Calculations on a neutral Fe-on-I antisite defect in cubic FeK2O6I in #225 (40-atom cell) with PBEsol+DMFT (remark: not the ground state) yield a largest lasting moment of a d shell in the paramagnet of 4.561 μB and a largest instantaneous moment of a d shell of 4.612 μB.
With r2SCAN+D3(BJ)-ATM, we obtain for a sheet of orthorhombic ScOBr (scandium oxybromide) in #59 (1 layer) a hole mass (harmonic mean over directions) of 1.118 m_e.
Calculations on the (100) surface of AgCuIn2Se4 in I-42m (5.9 Å film) with HSE06 (remark: doubtful: it includes the strain energy of another functional's geometry) yield a surface energy of 0.75 J/m2.
With HSE06, we obtain for Pb substituting for Li in LiNbO3-type ULiO3 (1 in 8) (remark: doubtful: it includes the strain energy of another functional's geometry) a substitution energy of 5.03 eV.
Calculations on AgHg2I5 in P1 with HSE06 yield a calculated widest gap near the Fermi level of 2.373 eV and a calculated gap between filled and empty levels of 2.373 eV.
Calculations on monoclinic VTiSi4 in #12 with PBEsol yield an elastic Debye temperature of 676.0 K.
Calculations on monoclinic Cu3Bi2YO6 in #12 with LDA (remark: doubtful: it includes the strain energy of another functional's geometry) yield an energy of mixing from YCuO2 and BiCuO2 in the R-3m structure of -11.55 meV/atom.
With N12, we obtain for the neutral Cd vacancy (site 1 of 2) in monoclinic Zn3HgCd2Te6 in #6 (24-atom cell, from the pure elements) (remark: doubtful: it includes the strain energy of another functional's geometry) a defect formation energy of 2.27 eV.
Calculations on a neutral Pb-on-Ca antisite defect in tetragonal Ti2PbCaO6 in #99 (40-atom cell) with r2SCAN yield a largest shift of a host atom of 0.169 Å.
With r2SCAN+rVV10, we obtain for the (101) surface of ThCr2Si2-type Ru2BaAs2 (3.9 Å film) an ionization energy of 4.34 eV.
With r2SCAN, we obtain for As substituting for Ge in BaPdGeSi2 in I4mm (1 in 5) a substitution energy of -0.40 eV.
With PET-MAD-S 1.6 (machine-learned potential), we obtain for orthorhombic AgTeCl3F3 in #42 (remark: doubtful: the cell and its end members may not have kept one structure) an energy of mixing from AgTeF6 and AgTeCl6 in the Fm-3m structure of 0.035 meV/atom.